RPBE//r2SCAN+rVV10 predicts that the etch step (*O)SiF3 + Cl2(g) → *OCl + SiClF3(g) (Cl2 breaking the last Si-O back bond; once the site has reacted with 2 HF) on amorphous SiO2 with 4.1 F per nm² (at a site where one Si atom starts bonded to F at 1.56, F at 1.57, F at 1.57, O at 1.60 Å, 1.45 nm² cell) (remark: not checked against measurements; a better way to the gas may need less; one patch of a glass that a learned potential made; one site of one small amorphous model; the surface is metastable, as it has a lower form) has a desorption energy (E_des) of the gas-phase product of -0.37 eV.
r2SCAN predicts that LN (space group R3c) (LiNbO3 structure, (11-20) biaxial tension, equal in-plane strains, zero out-of-plane normal stress) has a frequency of the softest non-translational phonon mode in a small supercell under 4% biaxial strain (negative values denote imaginary modes) of 3.52 THz and a frequency of the softest non-translational phonon mode in a small supercell under 6% biaxial strain (negative values denote imaginary modes) of 2.93 THz.
RPBE//r2SCAN+rVV10 gives the reaction HCl(g) → HCl(surface, split or whole) on monolayer H-terminated Ge(110) (one H per top Ge atom) after adsorbing 0.7 HCl molecules per nm² (1.36 nm² slab cell) (remark: r2SCAN+rVV10 missed its lab check on metals; a rebuilt layer, which a real surface needn't reach) an average ΔE of reaction over the coverage range from zero to the present coverage of 0.23 eV.
detailed balance with unit sticking on optB88-vdW//rev-vdW-DF2 gives AlHI2* on Al/Cu-terminated θ-CuAl2(101) (remark: the same calculation in rev-vdW-DF2 missed its lab check on binding energies) a log₁₀ of the desorption rate coefficient in s⁻¹ at 200 °C of -1.2, a log₁₀ of the desorption rate coefficient in s⁻¹ at 300 °C of 1.9 and a log₁₀ of the desorption rate coefficient in s⁻¹ at 400 °C of 4.0.
optB88-vdW//rev-vdW-DF2 gives Zr(N(CH3)2)4 adsorbed on Al-terminated D023-ZrAl3(110) (remark: the same calculation in rev-vdW-DF2 missed its lab check) an adsorption energy ΔE_ads (exothermic negative) of -2.67 eV and a ΔE_f [Zr(s), CH4(g), NH3(g), H2(g) reference] of 2.84 eV.
PBEsol on HSE06 geometries predicts that an Ir_Al center in sapphire (aluminum oxide) (charge -3, spin 1/2, about C1 symmetry, nucleus: Al with 3 O at 1.79 to 1.81 Å, 2.34 Å from the atom with the most spin) (remark: this charge is never the stable one; the sign means little, as η is near 1) has a ²⁷Al nuclear quadrupole coupling constant (NQCC) of 4.79 MHz.
PBEsol on r2SCAN geometries predicts that indium diffusion via vacancies in tungsten semicarbide (space group P-31m) (W-substitutional, in a pair with V_W, rich limits at Δμ_i = 0 or zero vacancy formation energy, whichever is reached first, without other compounds) (remark: the same calculation in r2SCAN missed its lab check; diffusion in real samples may be far faster) has an activation energy of diffusion with equilibrium vacancies, W-rich of 4.75 eV and an activation energy of diffusion with equilibrium vacancies, C-rich of 4.64 eV.
HISS gives the V_Zn-N_O associate in wurtzite zinc(II) oxide (space group P63mc) (total spin moment of 0 μB in the +3 charge state and 1 μB in the +2 charge state, with a metastable structure in the +2 charge state) (remark: it has rearranged away from the named sites; the same atoms are lower as another defect; one charge is never the lowest (negative U); such barriers missed their lab check, and real ones can be far lower) a classical hole trapping barrier from configuration-coordinate potential energy curves, defect charge +2 before capture of 0.01 eV.
r2SCAN-D4/SMD//B3LYP-D4 gives the aqueous reaction with reactants H2O2 and Si(OH)2(NHSiH3)(CH2SiH3) and products SiH3(NH2) and Si(OH)2(OOH)(CH2SiH3) (1 mol dm⁻³ in pure water, undissociated forms, no explicit solvent) (remark: checked against only a few measurements) a free-energy change ΔG from reactants to products at 25 °C of -20.6 kJ/mol.
r2SCAN with half a core hole predicts that an O atom (neighbours Ga at 1.86 Å (which has 5 O), Ga at 1.89 Å (5 O), In at 2.23 Å (6 O), In at 2.29 Å (6 O)) in amorphous multicomponent oxide with In, Ga and Zn cations in a mole ratio of 4:1:1 (sample 1, generated by quenching, no defect introduced, smeared by 1 eV, energy axis anchored to the peak position measured for ZnO) (remark: not checked against measurements; a learned potential made the glass) has an O K-edge XANES peak height (absolute cross section, peak 1 of 3) of 0.93 Mb, a σ_peak (O K-edge, 2nd of 3 peaks) of 1.26 Mb and an O K-edge absorption cross section at the 3rd of 3 peaks of 1.06 Mb.
r2SCAN on HSE06 geometries gives Pt on Si's site next to interstitial Na in diamond cubic Si (space group Fd-3m) (charge 0, spin 1/2, about C1 symmetry, nucleus: Si with 1 Pt at 2.32 Å and 3 Si at 2.33 to 2.38 Å, 2.32 Å from the atom with the most spin) (remark: the ground state is unsure; the isotropic part lacks core polarization) a ²⁹Si isotropic hf coupling (A_xx + A_yy + A_zz)/3 of -52.7 MHz and a ²⁹Si anisotropic hyperfine parameter b (with A∥ = a + 2b) of -11.2 MHz.
rev-vdW-DF2 predicts that Nb_2 cluster supported on a MoTe2 monolayer (lowest-energy structure found, unreacted with the surface) (remark: the same calculation in r2SCAN+rVV10 missed its lab check; rests on an intact structure that is metastable against reacting with the surface; the flat form isn't level) has an average adatom–adatom binding energy per atom of the cluster, isolated-adatom reference (positive = attractive) of 1.17 eV, an adatom detachment energy (one atom, final state an isolated adatom) of 2.34 eV and an energy per atom above the bulk-metal reference of 3.79 eV.
DD-PBE0 predicts that one Cl atom replacing one O atom in amorphous In-Ga-Zn oxide (In:Ga:Zn atomic ratio 2:1:2) (O site, defect-free cell: d(O–Ga) = 1.94 Å, d(O–Zn) = 1.98, 1.99 Å, d(O–In) = 2.22 Å) (remark: a learned potential made the glass; not checked against measurements; one site in one model) has a Fermi level, counted upwards from the conduction band minimum, at which the ion takes two electrons and parts into a neutral O vacancy and a distant ion (charge +1) of 0.53 eV.
harmonic transition-state theory on r2SCAN+rVV10//rev-vdW-DF2 predicts that Mo(NH2)(HI)I3* → Mo(NH2)I3* + HI* on the Mo/N-terminated β-Mo2N(001) surface (remark: the same calculation in rev-vdW-DF2 missed its lab check on barriers; the program warned about an electronic state; close to its periodic image, so may depend on the cell's size; may include the slab's own magnetism; only an estimate, as no saddle converged) has a base-10 logarithm of the per-site reverse rate constant in s⁻¹ at 300 °C and unit coverages of 8.1.
transition-state theory on r2SCAN+rVV10 with PBEsol's prefactor predicts that a single Ru adatom at an A step (with a square microfacet), with Sb in every third site of its edge, of Ru(0001) (remark: this method missed its lab check on barriers; the adatom is metastable, as it's lower once it enters or rearranges the surface; the program warned about an electronic state; functionals disagree on its spin; the slab's magnetism may be an artefact; the added element's arrangement is assumed; the prefactor is assumed, and may be tenfold off) has an exchange-mediated step-descent rate per path, 25 °C of 140000 s⁻¹, an exchange-mediated step-descent rate per path, 100 °C of 4.2e+06 s⁻¹, an exchange-mediated step-descent rate per path, 250 °C of 2e+08 s⁻¹ and an exchange-mediated step-descent rate per path, 400 °C of 1.8e+09 s⁻¹.
HSE06 ΔSCF on r2SCAN+rVV10 geometries predicts that a Si atom (in Cl2HSi; bonded to H and 2 Cl, and to N of the surface) of reacted SiHCl3 (split into Cl2HSi (on Ga and N) and Cl (on Ga)) on bare GaN(10-10) (coverage 1.01 per nm²) (remark: not checked against measurements; other products may be lower) has a Si 2p3/2 BE relative to that of Si coordinated to H and 3 Cl in SiHCl3 vapor of -2.04 eV.
r2SCAN predicts that Mg on Sn's site in rutile SnO2 (space group P42/mnm) (net spin 2 μB at charge 0 and 1 μB at charge -1) (remark: the spin is unsure; a lower electronic state was found; depends on the cell's size; such values missed their lab check) has an energy released on relaxing charge state 0 from the equilibrium geometry of charge state -1 to its own of 0.31 eV, a Huang–Rhys factor in charge state 0, starting from the geometry of charge state -1 of 5.0, an effective phonon energy at charge 0, 0/-1 configuration coordinate of 22 meV, an energy released on relaxing charge state -1 from the equilibrium geometry of charge state 0 to its own of 0.33 eV, a Huang–Rhys factor in charge state -1, starting from the geometry of charge state 0 of 5.3 and an effective phonon energy at charge -1, 0/-1 configuration coordinate of 28 meV.
r2SCAN molecular dynamics gives one impact of a neutral 25 eV Ar atom on hydroxylated monoclinic HfO2(-111), with 2.3 terminal OH and 2.3 bridging OH per nm², after 4.6 exchanges per nm² of OH for F (incident along the normal, aimed at a point 0.1 Å from the highest Hf atom, on a line that passes 1.88 Å from F 0.6 Å above the top and 0.10 Å from Hf 0.4 Å below the top, slab at 0 K, at the moment of the greatest force on the projectile) (remark: one trajectory, not a mean) an instantaneous force on the projectile of 76.8 eV/Å, a separation between the projectile and its nearest Hf neighbour of 1.56 Å and a signed depth of the projectile from the uppermost host atom (positive downward) of -1.13 Å.
optB86b-vdW on r2SCAN geometries predicts that gold diffusion via vacancies in vanadium mononitride (space group P-6m2) (occupying the N lattice site, associated with a missing N atom) (remark: the same calculation in r2SCAN missed its lab check; an upper bound) has an E_a for diffusion at constant c_v of 2.46 eV.
r2SCAN+rVV10 predicts that Be-substituted polar orthorhombic ZrO2 with Be on 3.12% of cation sites and 1.56% of the O sites vacant to compensate it ((001) thin film, in-plane biaxial strain +2%, one Zr31BeO63 quasirandom supercell, homogeneous ferroelectric switching along the Pbcm path in which O²⁻ penetrates the cation planes) has an average volume per cation in the transition-state structure of 33.49 Å3 and a calculated bandgap energy (at the transition state) of 3.23 eV.
HSE06 on r2SCAN geometries gives an O atom (bonded to 2 Ga and 1 Zn; 2.42 Å from the defect) at interstitial H (charge -1; as a hydroxyl; nearest metals Zn at 2.5 Å, Zn at 2.6 Å, Zn at 3.0 Å, Ga at 3.0 Å and Zn at 3.2 Å) in amorphous GaZnO_x (Ga/Zn = 1/1) (remark: such values missed their lab check; a learned potential made the glass; metals trap two of the electrons) a ¹⁷O quadrupolar coupling constant C_Q of 4.83 MHz.
r2SCAN+rVV10//rev-vdW-DF2 gives HCOOH* dissociation into CHOH* + O* on the Rh(111) surface at an acac coverage of 1.3 nm⁻² (1.57 nm² cell, acac: acetylacetonate) (remark: the same calculation in rev-vdW-DF2 missed its lab check on clean surfaces' barriers; the barrier may be too high, as the path starts above the reactants' lowest state; any barrier to entering the layer is left out; the slab's lower magnetic state isn't used) a TS energy vs. gas-phase reactant of 0.01 eV.
HSE06 predicts that O-vacancy defect in an a-Ga-Zn-O film composition of Ga:Zn = 1:2 (atomic) (O coordination 1 Ga + 3 Zn, mean of 9 sites) (remark: a learned potential made the glass; not checked against measurements; the RPA puts such levels lower in energy) has a position of the +2/0 charge-state transition below the conduction band bottom, once each charge state has taken any downhill hop of 0.22 eV.
r2SCAN predicts that indium diffusion via vacancies in OsAl (space group Pm-3m) (occupying the Al lattice site, associated with a missing Al atom) has a q_Bader(In) at the transition state of 0.69 e, a magnetic moment of In at the transition state of 0 μB, a defect relaxation volume in the saddle-point configuration of 8.3 Å3, a shortest In-Os interatomic distance at the saddle point of 2.65 Å and a shortest In-Al interatomic distance at the saddle point of 3.00 Å.